| compound | symmetry | case | functional | remark | result |
|---|---|---|---|---|---|
| h-BN | P63/mmc | C on B's site next to Mg on B's site, at the measured lattice, charge -1, spin 1/2, about C1 symmetry | HSE | this charge is never the stable one | total boron spin population 0.42 electrons; total carbon spin population 0.46 electrons; total magnesium spin population 0.02 electrons; total nitrogen spin population 0.11 electrons |
| 4H-carborundum | - | B substituting for C neighboring Cl substituting for C, 4H polytype, charge -1, spin 1/2, on the hexagonal site of C and the quasi-cubic site of C, about C1 symmetry | DD-PBE0 on HSE06 geometries | - | total boron spin population 0.00 electrons; total carbon spin population 0.31 electrons; total chlorine spin population 0.02 electrons; total silicon spin population 0.67 electrons |